{"formula": "Bi2TiCrO8", "sg": "I-4, tetragonal", "xc": "PET-MAD-S 1.6 (machine-learned potential)", "lowest optical phonon at the zone centre (negative if imaginary) [cm⁻¹]": 59.81}
{"formula": "kesterite Cu2ZnGeTe4", "xc": "DFT-LDA", "volume [Å³ per atom]": 26.3}